Within rev-vdW-DF2//r2SCAN+rVV10, the reaction In-O-H* + Zr(NMe2)4 → In-O-Zr(NMe2)3* + HNMe2 (next cycle's ligand exchange; following O-H* + InMe3 → O-InMe2* + CH4 and then O-InMe2* + H2O → O-InMe(OH)* + CH4 and then O-InMe(OH)* + H2O → O-In(OH)2* + CH4; the grafted In is bonded to one O and one OH of the surface) on α-cristobalite SiO$_2$(101) with a single-silanol density of 4.9 nm⁻² (slab area 1.63 nm² per cell) (remark: not checked against measurements; the starting surface has a lower form) is found to have a reactant E$_{ad}$ (negative for exothermic adsorption) of -2.06 eV, a reaction energy from separated reactants to separated products of -1.36 eV, a reaction energy from separated reactants to separated products at the most favorable site found of -1.65 eV, a ΔE (separated reactants → adsorbed products, before desorption) of -2.71 eV and a desorption energy of the gas-phase product of 1.35 eV.
Within rev-vdW-DF2//r2SCAN+rVV10, the etch step (*Ge)2(*GeH)Ge(SH) + H2O(g) → (*Ge)2(*GeH)Ge(OH) + H2S(g) (H2O replacing SH) on Ge(100)-(2×1) with one SH and one H on each dimer, all SH on the same side of the dimer row (site Ge with starting Ge–S and Ge–Ge distances of 2.26 and 2.45, 2.46, 2.50 Å, cell 1.28 nm²) (remark: not checked against measurements) is found to have a binding energy of the reactant on the surface before reaction (negative if bound) of -0.39 eV, a reaction energy from the separated reactants to the separated products of 0.50 eV, a reaction energy from the separated reactants to the separated products, at the best site found of 0.42 eV, a reaction energy before product desorption, relative to the separated reactants of 0.21 eV and a product desorption energy of 0.28 eV.
Within r2SCAN+rVV10, the reaction ZrCl4 → ZrCl3* + Cl* (dissociative adsorption) on bare β-Si3N4(0001) (1.50 nm² cell) (remark: not checked against measurements) is found to have a reactant E$_{ad}$ (negative for exothermic adsorption) of -5.96 eV and a reaction energy referenced to the separated reactants, for the most favourable site found of -6.31 eV.